Crystal; Symmetry; Case; Functional; Remark; Isotropic component of the ¹⁷⁷Hf hyperfine tensor [MHz]; ¹⁷⁷Hf anisotropic hyperfine parameter b (A∥ = a + 2b) [MHz]
HfO₂; Pca2₁, orthorhombic; La-H pair (La(Hf)–Hᵢ), charge +1, spin 1/2, about C1 symmetry, nucleus: Hf with 7 O at 2.02 to 2.26 Å, 4.02 Å from the atom with the most spin; PBEsol on HSE06 geometries; "a lower, rearranged state exists; the electron may be partly the host's own; the isotropic part lacks core polarization"; 8.40; 4.99
HfZrO4; Pc; W on Hf's site next to a vacancy of Zr, polar orthorhombic phase, Hf and Zr in alternate (001) planes, charge -3, spin 1/2, about C1 symmetry, nucleus: Hf with 7 O at 1.98 to 2.36 Å, 3.74 Å from the atom with the most spin; PBEsol on HSE06 geometries; "hardly checked against measurements for such a metal; the isotropic part lacks core polarization"; 3.46; 0.56